trimethyl(pyrrolidino)silane adsorbed on dried amorphous SiO2, with strained, exposed Si and 1.4 free OH per nm², 0.69 intact molecules per nm²
functional: rev-vdW-DF2//r²SCAN+rVV10
remark: the same calculation in r2SCAN+rVV10 missed its lab check; one small patch, and a learned potential made the glass; the surface is metastable, as it has a lower form
E_slab+ads − E_slab − E_ads,free: -1.75 eV

a-InGaZnO₄ (cooling rate 3 K/ps), In atom (bonded to 6 O at 2.05 to 2.30 Å), pristine structure from quench run 4
functional: LAK on r²SCAN geometries
remark: such values missed their lab check, which had only other elements; a learned potential made the glass
C_Q (e²qQ/h) of ¹¹⁵In: -111 MHz